DFT results

formula  symmetry  case  theory  remark  calculated energy band gap [eV]  measured
InAlSe2  Cc  -  LDA  doubtful: it relaxed to a cell whose proportions differ from the given one's by over 8%  0.58  -
Sb2Se2Te  R3m  +2.4% uniaxial strain along [1-100], other dimensions held  HSE06+D3(BJ)  -  0.41  -
ordered Mg₀.₇₅Zn₀.₂₅O  R3̄m  +1.6% [11̄00] uniaxial strain  r2SCAN  -  4.02  -
Au2Ga2S3Se  C2  -  GAM  doubtful: this method may have relaxed the cell to another structure than the given one  1.42  -
Be₅Zn  F4̄3m  -  HSE06  -  0.00  -
hafnium oxide  P4₂/nmc  -  N12-SX  -  6.62  HfO2 (phase not stated): band gap = 6.0 eV (gate oxide)
Ca₂La₂Ir  P4/mmm  -  vdW-DF-C09  -  0.00  -
Fe4Ga3  I4/mmm  on the lattice of Fe4Al3  PBEsol  -  0.00  -
body-centered tetragonal zinc oxide  -  +2.4% [001] uniaxial strain  B1WC  -  2.25  unstrained ZnO (P63mc): band gap = 3.2 eV (bulk)
Sc₃CoIn₂  P4/mmm  -  HISS  -  0.00  -
ordered KNa₀.₅Li₀.₅Te  P4̄m2  -  evGW0@r2SCAN  -  3.95  -
yttrium orthoaluminate perovskite  -  -  PBEsol  -  5.65  -
TiZnBi  I4/mmm  [110], [001] shear strain component = +5.4%  HSE06  -  0.00  -
Rh₄Ni  C2/m  -  PBEsol+DMFT  -  0.00  -
Sr₂Fe₂OS₂Cl₂  I4/mmm  +2% [001] uniaxial strain  r2SCAN  -  0.00  -
RbLiS  P4/nmm  -  PBE0@PBE  -  4.69  -
Ca₂PdAuP₂  Amm2  -  HSEsol  -  0.00  -
ordered Sn₀.₂₅Si₀.₂₅Ge₀.₅  Pmm2  -1.6% [100] uniaxial strain  TPSS  -  0.00  -
CaF2-type cobalt disilicide  -  ε_biax = +1% in the (111) plane  PBEsol  -  0.00  -
B₂PSb  C2/m  -  HSE12s  -  0.00  -
CdGa4P4Se  R3m  -  HSE06  -  2.17  -
Ga4AlPAs4  R3m  -0.75% biaxial strain in the (0001) plane  HSE06  -  1.65  -
Hf₂Sn  Cmmm  ε_biax = -1% in the (100) plane  HSE06  -  0.00  -
LiCdPO₄  I4̄  -  evGW0@r2SCAN  -  6.29  -